Computed values

Compound, Symmetry, Case, Functional, Result
CrGdO4, I41/a, element: Li, r2SCAN+U, average Li binding energy at interstitial sites 2.47 eV per atom; mean lithium intercalation potential 2.47 V; volumetric strain ΔV/V0 due to filling with Li 19.0 %; decomposition energy after filling with lithium (negative if stable) 104 meV/atom
CrGeO4, I41md, element: Li, r2SCAN+U, average Li binding energy at interstitial sites 3.09 eV per atom; mean lithium intercalation potential 3.09 V; volumetric strain ΔV/V0 due to filling with Li 15.1 %; inserted Li per f.u. 1
ZnCoF6, R-3, element: Li, r2SCAN+U, average Li binding energy at interstitial sites 6.02 eV per atom; mean lithium intercalation potential 6.02 V; volumetric strain ΔV/V0 due to filling with Li 12.7 %; inserted Li per f.u. 1; decomposition energy after filling with lithium (negative if stable) 36 meV/atom
MoGdO4Cl, C2/m, -, DFT-r2SCAN, average Li binding energy at interstitial sites 1.59 eV per atom; volumetric strain ΔV/V0 due to filling with Li -3.4 %; mean lithium intercalation potential 1.59 V; inserted Li per f.u. 1; decomposition energy after filling with lithium (negative if stable) 109 meV/atom
MnO2, P63/m, element: Li, r2SCAN+U, average Li binding energy at interstitial sites 3.37 eV per atom; mean lithium intercalation potential 3.37 V; volumetric strain ΔV/V0 due to filling with Li 7.3 %; inserted Li per f.u. 0.33; decomposition energy after filling with lithium (negative if stable) 39 meV/atom
VO5As, Cc, element: Li, r2SCAN+U, average Li binding energy at interstitial sites 3.73 eV per atom; mean lithium intercalation potential 3.73 V; volumetric strain ΔV/V0 due to filling with Li 5.6 %; inserted Li per f.u. 1; decomposition energy after filling with lithium (negative if stable) -9 meV/atom
Cr8O21, P-1, element: Li, r2SCAN+U, average Li binding energy at interstitial sites 3.72 eV per atom; mean lithium intercalation potential 3.72 V; volumetric strain ΔV/V0 due to filling with Li 12.6 %; inserted Li per f.u. 2; decomposition energy after filling with lithium (negative if stable) 72 meV/atom
Co2P3O10, P21, element: Li, r2SCAN+U, average Li binding energy at interstitial sites 4.93 eV per atom; mean lithium intercalation potential 4.93 V; volumetric strain ΔV/V0 due to filling with Li 1.7 %; decomposition energy after filling with lithium (negative if stable) -4 meV/atom; average Li intercalation voltage 4.93 V
LiTi2V2O6, C2/m, element: Li, DFT-r2SCAN, average Li binding energy at interstitial sites 1.08 eV per atom; mean lithium intercalation potential 1.08 V; volumetric strain ΔV/V0 due to filling with Li 2.4 %; decomposition energy after filling with lithium (negative if stable) 23 meV/atom; strain ε_max after filling with Li 2.7 %
tetragonal VLaO4, -, element: Li, DFT-r2SCAN, average Li binding energy at interstitial sites 1.26 eV per atom; mean lithium intercalation potential 1.26 V; volumetric strain ΔV/V0 due to filling with Li 3.7 %; inserted Li per f.u. 1; decomposition energy after filling with lithium (negative if stable) 68 meV/atom
CoF4, P21/c, element: Li, r2SCAN+U, average Li binding energy at interstitial sites 6.63 eV per atom; mean lithium intercalation potential 6.63 V; volumetric strain ΔV/V0 due to filling with Li 2.6 %; inserted Li per f.u. 0.5; decomposition energy after filling with lithium (negative if stable) 25 meV/atom
Cr3O8, P-1, element: Li, DFT-r2SCAN, average Li binding energy at interstitial sites 4.75 eV per atom; mean lithium intercalation potential 4.75 V; volumetric strain ΔV/V0 due to filling with Li -6.9 %; decomposition energy after filling with lithium (negative if stable) -23 meV/atom; average Li intercalation voltage 4.75 V
V2CuO6, P-1, element: Li, r2SCAN+U, average Li binding energy at interstitial sites 3.09 eV per atom; mean lithium intercalation potential 3.09 V; volumetric strain ΔV/V0 due to filling with Li 6.3 %; inserted Li per f.u. 1; decomposition energy after filling with lithium (negative if stable) 29 meV/atom
ScCo3NiO8, C2/m, element: Li, r2SCAN+U, average Li binding energy at interstitial sites 4.13 eV per atom; mean lithium intercalation potential 4.13 V; volumetric strain ΔV/V0 due to filling with Li 0.1 %; inserted Li per f.u. 1; decomposition energy after filling with lithium (negative if stable) 73 meV/atom
V2O5, C2/m, element: Li, r2SCAN+rVV10, average Li binding energy at interstitial sites 3.82 eV per atom; mean lithium intercalation potential 3.82 V; volumetric strain ΔV/V0 due to filling with Li -1.3 %; inserted Li per f.u. 0.5; decomposition energy after filling with lithium (negative if stable) 25 meV/atom
VCrAlO7, P21, element: Li, DFT-r2SCAN, average Li binding energy at interstitial sites 3.35 eV per atom; mean lithium intercalation potential 3.35 V; volumetric strain ΔV/V0 due to filling with Li -3.1 %; inserted Li per f.u. 1; decomposition energy after filling with lithium (negative if stable) 87 meV/atom
scheelite-type MoCaO4, I41/a, element: Li, r2SCAN+U, average Li binding energy at interstitial sites 1.62 eV per atom; mean lithium intercalation potential 1.62 V; volumetric strain ΔV/V0 due to filling with Li 14.5 %; inserted Li per f.u. 2; decomposition energy after filling with lithium (negative if stable) 43 meV/atom
V2CrAl2O11, Cm, element: Li, DFT-r2SCAN, average Li binding energy at interstitial sites 3.35 eV per atom; mean lithium intercalation potential 3.35 V; volumetric strain ΔV/V0 due to filling with Li -4.6 %; decomposition energy after filling with lithium (negative if stable) 58 meV/atom; average Li intercalation voltage 3.35 V
CuInF6, Pnn2, element: Li, DFT-r2SCAN, average Li binding energy at interstitial sites 5.39 eV per atom; mean lithium intercalation potential 5.39 V; volumetric strain ΔV/V0 due to filling with Li 2.4 %; inserted Li per f.u. 1; decomposition energy after filling with lithium (negative if stable) 24 meV/atom
Cr3Y2O12, C2, element: Li, r2SCAN+U, average Li binding energy at interstitial sites 2.87 eV per atom; mean lithium intercalation potential 2.87 V; volumetric strain ΔV/V0 due to filling with Li 0.0 %; inserted Li per f.u. 2; decomposition energy after filling with lithium (negative if stable) 98 meV/atom
MgCu2O4, P-1, element: Li, DFT-r2SCAN, average Li binding energy at interstitial sites 3.72 eV per atom; mean lithium intercalation potential 3.72 V; volumetric strain ΔV/V0 due to filling with Li -2.2 %; decomposition energy after filling with lithium (negative if stable) 18 meV/atom; average Li intercalation voltage 3.72 V
MnCoF8, P-1, element: Li, r2SCAN+U, average Li binding energy at interstitial sites 6.99 eV per atom; mean lithium intercalation potential 6.99 V; volumetric strain ΔV/V0 due to filling with Li 27.5 %; inserted Li per f.u. 1; decomposition energy after filling with lithium (negative if stable) 14 meV/atom
Cr2CuO7, C2, element: Li, r2SCAN+U, average Li binding energy at interstitial sites 3.83 eV per atom; mean lithium intercalation potential 3.83 V; volumetric strain ΔV/V0 due to filling with Li 0.1 %; inserted Li per f.u. 1; decomposition energy after filling with lithium (negative if stable) 48 meV/atom
MnAsO4, C2/c, element: Li, r2SCAN+U, average Li binding energy at interstitial sites 3.55 eV per atom; mean lithium intercalation potential 3.55 V; volumetric strain ΔV/V0 due to filling with Li 11.3 %; inserted Li per f.u. 1; decomposition energy after filling with lithium (negative if stable) -7 meV/atom
rutile-type CrO2, -, element: Li, r2SCAN+U, average Li binding energy at interstitial sites 3.00 eV per atom; mean lithium intercalation potential 3.00 V; volumetric strain ΔV/V0 due to filling with Li 16.7 %; inserted Li per f.u. 1; decomposition energy after filling with lithium (negative if stable) 102 meV/atom
orthorhombic VInO4, -, element: Li, r2SCAN+U, average Li binding energy at interstitial sites 2.25 eV per atom; mean lithium intercalation potential 2.25 V; volumetric strain ΔV/V0 due to filling with Li 0.1 %; inserted Li per f.u. 1; decomposition energy after filling with lithium (negative if stable) 87 meV/atom
InNiF6, P-1, element: Li, r2SCAN+U, average Li binding energy at interstitial sites 5.91 eV per atom; mean lithium intercalation potential 5.91 V; volumetric strain ΔV/V0 due to filling with Li 10.2 %; inserted Li per f.u. 1; decomposition energy after filling with lithium (negative if stable) 34 meV/atom
GaCuF6, R-3, element: Li, DFT-r2SCAN, average Li binding energy at interstitial sites 5.13 eV per atom; mean lithium intercalation potential 5.13 V; volumetric strain ΔV/V0 due to filling with Li 13.1 %; inserted Li per f.u. 1; decomposition energy after filling with lithium (negative if stable) 39 meV/atom